{"formula": "4H-SiC", "case": "Co at the C position (CoC), site 2a, first coordination shell 4 × Si, average site–Si distance 1.89 Å", "xc": "HSE06", "remark": "less sure for a partly filled d or f shell; a charge may not be stable; the host's gap may be too narrow; this method missed its lab check", "(+1/0) donor level above the valence band [eV]": 2.28, "(+1/0) donor level below the conduction band [eV]": 0.85, "(0/−1) acceptor level above the valence band [eV]": 2.49, "(0/−1) acceptor level below the conduction band [eV]": 0.65}
{"formula": "β-Si3N4", "case": "Pt interstitial defect (Pt_i), lowest-energy structure taken separately for each charge", "xc": "HSE06", "remark": "not checked against measurements", "(0/−2) transition level above the valence band [eV]": 4.14, "linear pressure coefficient of ε(0/-2) − E_VBM [meV/GPa]": 2, "pressure coefficient of EC − ε(0/-2) [meV/GPa]": 12}
{"formula": "corundum (Al2O3)", "case": "Br at the O position (BrO), net spin moment: 1 μB for charge +4, 2 μB for charge +3, metastable defect configuration for charge +3", "xc": "HSE06", "remark": "it has rearranged away from the named sites; one charge is never the lowest (negative U); the spin is unsure; an unsure charge correction", "(+4/+3) transition level above the valence band [eV]": 1.43, "(+4/+3) transition level below the conduction band [eV]": 6.69}
{"formula": "cubic Sc2O3", "sg": "#206", "case": "As at the O position (AsO)", "xc": "G0W0@r2SCAN + r2SCAN relaxation energies", "remark": "the host's gap may be too narrow; not converged with the cell's size; not checked against measurements", "(+3/+1) transition level above the valence band [eV]": 2.90, "(+1/−1) transition level above the valence band [eV]": 3.84}
{"formula": "InGaZnO4 (indium gallium zinc oxide)", "sg": "#10", "case": "native O interstitial (O_i), cation-ordered phase, lowest-total-energy configuration at each defect charge", "xc": "r2SCAN", "remark": "one charge would lose its carrier to a band; not checked against measurements", "(+1/0) donor level above the valence band [eV]": -0.14, "linear pressure coefficient of ε(+1/0) − E_VBM [meV/GPa]": -20, "pressure coefficient of EC − ε(+1/0) [meV/GPa]": 40}
{"formula": "HfSiO4", "sg": "#141", "case": "P interstitial defect (P_i)", "xc": "DD-RSH-CAM", "remark": "a lower state may be missing; the carriers may be the host's own; a charge may not be stable; this method missed its lab check", "(−3/−5) transition level above the valence band [eV]": 8.30, "(−3/−5) transition level below the conduction band [eV]": 0.56}
{"formula": "InP (indium phosphide)", "case": "P-O pair (PIn–OP), lowest-energy structure taken separately for each charge", "xc": "DD-r2SCAN", "(+3/+1) transition level above the valence band [eV]": 0.08, "linear pressure coefficient of ε(+3/+1) − E_VBM [meV/GPa]": -90, "pressure coefficient of EC − ε(+3/+1) [meV/GPa]": 178}
{"formula": "ferroelectric LiNbO3", "sg": "R3c", "case": "Sn on Li's site", "xc": "HSE06", "remark": "the host's gap is unsure", "(+3/+1) transition level above the valence band [eV]": 4.18, "(+3/+1) transition level below the conduction band [eV]": 1.05}
{"formula": "added Mo atom in a-La2O3", "case": "lowest-energy site per supercell, averaged over supercells", "xc": "r2SCAN+rVV10 on r2SCAN geometries", "remark": "not checked against measurements; a learned potential made the glass; charge or spin leaves the guest in some cells", "(+3/+1) transition level above the valence band [eV]": 2.87}
{"formula": "extra Zn atom in organosilicate low-k glass (SiCOH) with one methyl group bonded to each Si", "case": "lowest-energy site per supercell, averaged over supercells", "xc": "r2SCAN+rVV10 on r2SCAN geometries", "remark": "not checked against measurements; the glass is a bond-switching model", "(+2/+1) double donor level above the valence band [eV]": 1.84, "(+1/0) donor level above the valence band [eV]": 1.84}
{"formula": "monoclinic HfO2", "sg": "P21/c", "case": "Os on Hf's site, net spin 1 μB at charge -3 and 0 μB at charge -4, in a metastable form at charge -3", "xc": "DD-r2SCAN", "remark": "one charge is never the lowest (negative U)", "(−3/−4) transition level above the valence band [eV]": 4.83, "(−3/−4) transition level below the conduction band [eV]": 1.75}
{"formula": "zinc blende GeSi", "case": "Fe interstitial defect (Fe_i)", "xc": "DD-RSH-CAM", "remark": "a lower state may be missing; a less sure level; less sure for a partly filled d or f shell; a charge may not be stable; this method missed its lab check", "(+2/+1) double donor level above the valence band [eV]": 0.15, "(+2/+1) double donor level below the conduction band [eV]": 0.86}
{"formula": "β-Ga2O3", "sg": "#12", "case": "vanadium at the Ga position, 4i lattice site, nearest-neighbour shell of 6 O atoms, mean separation 2.00 Å", "xc": "DD-RSH-CAM", "remark": "less sure for a partly filled d or f shell; a charge may not be stable; the host's gap may be too wide; this method missed its lab check", "(0/−1) acceptor level above the valence band [eV]": 5.72, "(0/−1) acceptor level below the conduction band [eV]": 0.03}
{"formula": "CaF2", "sg": "Fm-3m", "case": "Si on F's site", "xc": "G0W0@r2SCAN + r2SCAN relaxation energies", "remark": "an unsure finite-size correction; the host's gap may be too narrow; not converged with the cell's size; not checked against measurements", "(+5/+3) transition level above the valence band [eV]": 5.48, "(+3/+2) triple donor level above the valence band [eV]": 6.75}
{"formula": "GeSi3", "sg": "#115", "case": "La at the Si position (LaSi), at the 2g position of the ordered alloy, a site surrounded by 2 Si and 2 Ge atoms at 2.38 Å on average", "xc": "HSE06", "remark": "less sure for a partly filled d or f shell; a charge may not be stable; this method missed its lab check", "(+1/0) donor level above the valence band [eV]": 0.35, "(+1/0) donor level below the conduction band [eV]": 0.58, "(0/−1) acceptor level above the valence band [eV]": 0.50, "(0/−1) acceptor level below the conduction band [eV]": 0.42}
{"formula": "hexagonal CdSe", "case": "Sb at the Se position (SbSe)", "xc": "DD-RSH-CAM", "remark": "spin-orbit coupling matters here, and is left out; this method missed its lab check", "(+3/0) transition level above the valence band [eV]": 0.59, "(+3/0) transition level below the conduction band [eV]": 1.52, "(0/−1) acceptor level above the valence band [eV]": 1.20, "(0/−1) acceptor level below the conduction band [eV]": 0.91}
{"formula": "cubic TiSrO3", "sg": "#221", "case": "Ru interstitial defect (Ru_i)", "xc": "r2SCAN with HSE06 band edges", "remark": "a lower state may be missing; less sure for a partly filled d or f shell; the host's gap is unsure", "(+4/+3) transition level above the valence band [eV]": 0.90, "(+4/+3) transition level below the conduction band [eV]": 2.43, "(+3/+1) transition level above the valence band [eV]": 2.03, "(+3/+1) transition level below the conduction band [eV]": 1.30, "(+1/0) donor level above the valence band [eV]": 2.52, "(+1/0) donor level below the conduction band [eV]": 0.82}
{"formula": "wurtzite AlN", "sg": "P63mc", "case": "N on Al's site, net spin 1 μB at charge -1 and 2 μB at charge -2", "xc": "HSE06", "(−1/−2) double acceptor level above the valence band [eV]": 3.40, "(−1/−2) double acceptor level below the conduction band [eV]": 2.20}
{"formula": "an adatom of Ti on free-standing monolayer 2H-WTe2", "xc": "r2SCAN+rVV10", "remark": "the same atoms are lower as another defect; such values missed their lab check", "(+1/0) donor level above the valence band [eV]": -0.11, "(+1/0) donor level below the conduction band [eV]": 1.28, "ε(+1/0) − E_vac [eV]": -4.99}
{"formula": "sphalerite (ZnS)", "case": "Ge at the Zn position (GeZn), lowest-energy structure taken separately for each charge", "xc": "r2SCAN", "remark": "not checked against measurements", "(+2/+1) double donor level above the valence band [eV]": 1.06, "linear pressure coefficient of ε(+2/+1) − E_VBM [meV/GPa]": 0, "pressure coefficient of EC − ε(+2/+1) [meV/GPa]": 59}
{"formula": "GaN (gallium nitride)", "case": "Pt at the Ga position (PtGa)", "xc": "DD-RSH-CAM", "remark": "spin-orbit coupling matters here, and is left out; less sure for a partly filled d or f shell", "(+2/+1) double donor level above the valence band [eV]": 0.75, "(+2/+1) double donor level below the conduction band [eV]": 2.88, "(+1/0) donor level above the valence band [eV]": 1.18, "(+1/0) donor level below the conduction band [eV]": 2.46, "(0/−1) acceptor level above the valence band [eV]": 2.78, "(0/−1) acceptor level below the conduction band [eV]": 0.86}
{"formula": "baddeleyite (ZrO2)", "case": "vacancy on the O sublattice (VO), O site, CN = 3 (Zr), d_avg = 2.09 Å, M = 1 μB (q = +1), 0 μB (q = 0), metastable at q = 0", "xc": "DD-r2SCAN", "(+1/0) donor level above the valence band [eV]": 4.56, "(+1/0) donor level below the conduction band [eV]": 1.45}
{"formula": "tetragonal MgF2", "case": "Sb at the Mg position (SbMg)", "xc": "G0W0@r2SCAN + r2SCAN relaxation energies", "remark": "an unsure finite-size correction; the host's gap may be too narrow; not converged with the cell's size; not checked against measurements", "(+3/+2) triple donor level above the valence band [eV]": 3.61, "(+2/+1) double donor level above the valence band [eV]": 3.55, "(−2/−3) triple acceptor level above the valence band [eV]": 10.97}
{"formula": "single Ru atom adsorbed on a suspended 2H-WS2 monolayer", "xc": "dielectric-dependent range-separated hybrid r2SCAN", "remark": "such values missed their lab check", "(+1/0) donor level above the valence band [eV]": 1.08, "(+1/0) donor level below the conduction band [eV]": 1.84, "ε(+1/0) − E_vac [eV]": -5.35, "(0/−1) acceptor level above the valence band [eV]": 2.35, "(0/−1) acceptor level below the conduction band [eV]": 0.58, "ε(0/-1) − E_vac [eV]": -4.08}
{"formula": "Si", "case": "substitutional O atom (OSi), lowest-energy structure taken separately for each charge", "xc": "HSE06", "(+1/0) donor level above the valence band [eV]": 0.03, "linear pressure coefficient of ε(+1/0) − E_VBM [meV/GPa]": -70, "pressure coefficient of EC − ε(+1/0) [meV/GPa]": 52, "expt.": "Si (Fd-3m): defect level below the conduction band 0.16 eV (for O, donor, one of two levels)"}
{"formula": "zinc blende CdS", "sg": "#216", "case": "B interstitial defect (B_i)", "xc": "r2SCAN with HSE06 band edges", "remark": "a lower state may be missing", "(+1/0) donor level above the valence band [eV]": 2.05, "(+1/0) donor level below the conduction band [eV]": 0.06}
{"formula": "ZnSe (zinc selenide)", "case": "C at the Se position (CSe)", "xc": "G0W0@r2SCAN + r2SCAN relaxation energies", "remark": "the host's gap may be too narrow; not converged with the cell's size; not checked against measurements", "(−1/−2) double acceptor level above the valence band [eV]": 1.36}
{"formula": "trigonal YOF", "case": "B interstitial defect (B_i)", "xc": "DD-RSH-CAM", "remark": "a lower state may be missing; the host's gap may be too wide; this method missed its lab check", "(+3/+1) transition level above the valence band [eV]": 5.83, "(+3/+1) transition level below the conduction band [eV]": 2.69, "(+1/0) donor level above the valence band [eV]": 6.04, "(+1/0) donor level below the conduction band [eV]": 2.48, "(−2/−3) triple acceptor level above the valence band [eV]": 7.12, "(−2/−3) triple acceptor level below the conduction band [eV]": 1.40}
{"formula": "In3AlAs4 (indium aluminum arsenide)", "sg": "#215", "case": "Hf at the In position (HfIn), alloy with ordered site occupancies", "xc": "DD-RSH-CAM + a hydrogenic model with r2SCAN's band mass", "remark": "spin-orbit coupling matters here, and is left out; less sure for a partly filled d or f shell; this method missed its lab check", "(+1/0) donor level above the valence band [eV]": 1.15, "(+1/0) donor level below the conduction band [eV]": 0.00}
{"formula": "Si2ON2", "sg": "#36", "case": "Re at the Si position (ReSi)", "xc": "HSE06", "remark": "spin-orbit coupling matters here, and is left out; less sure for a partly filled d or f shell; a charge may not be stable; the carriers may be the host's own; the host's gap may be too narrow", "(−3/−4) transition level above the valence band [eV]": 6.37, "(−3/−4) transition level below the conduction band [eV]": 0.23}
{"formula": "C on B's site beside C on N's site in free-standing monolayer h-BN", "xc": "r2SCAN+rVV10 + SOC", "remark": "the electrons may not be bound; such values missed their lab check", "(0/−1) acceptor level above the valence band [eV]": 5.37, "ε(0/-1) − E_vac [eV]": -0.67}
{"formula": "tin interstitial in hydrogenated SiCN glass, 39 at.% hydrogen", "case": "lowest-energy site per supercell, averaged over supercells", "xc": "DD-PBE0 on r2SCAN geometries", "remark": "not checked against measurements; the glass is a bond-switching model", "(+2/0) transition level above the valence band [eV]": 2.05}